Calculated properties

Ti4CO(211) slab in Imma; r²SCAN; surface energy 2.17 J/m²
Zr3CoP2 in Pnma; r²SCAN; net magnetic moment 0.00 μB per atom
LiPd(11-20) slab in P-6m2; r²SCAN; surface energy 1.23 J/m²
SrGaGeH in P3m1; a search for surface states (r2SCAN); calculated gap at the face 0.63 eV
chalcopyrite NaPN2 in I-42d; r²SCAN; density 3.17 g/cm³; energy above competing phases -210 meV/atom; cohesive energy 4.31 eV/atom
Ti4GaSi7 in I-4m2; r²SCAN; density 4.41 g/cm³; energy above competing phases -2 meV/atom; cohesive energy 5.07 eV/atom; states at Fermi level 0.26 per eV per atom
ZrTi4N2 in R-3m; r²SCAN; volume 13.9 Å³ per atom
MgMnTiS4 in Imma; r²SCAN (remark: the magnetic order is undecided); net magnetic moment 0.71 μB per atom
BaCu3Si2 in C2/m; r²SCAN; formation energy -0.23 eV per atom
Sc15RuGe32 in Cm; r²SCAN; formation energy -0.52 eV per atom
Nb5Sn in Cmmm; r²SCAN; shear modulus 54 GPa; Young's modulus 146 GPa
scheelite-type YVO4 in I41/a, Ir on V's site; the study of a defect (r2SCAN, against HSE06's band edges); defect's formation energy in mid-gap, under the growth that favours it 1.82 eV
realgar (As4S4) in P21/c, (110) surface; r2SCAN+rVV10; surface energy 0.18 J/m²
Cd2SbI in I-42d; r2SCAN+rVV10; formation energy -0.27 eV per atom
La4Sb3O4 in Amm2; r2SCAN+rVV10; net magnetic moment 0.00 μB per atom
CsYMo2O8(100) slab in P2/c; r²SCAN; surface energy 0.20 J/m²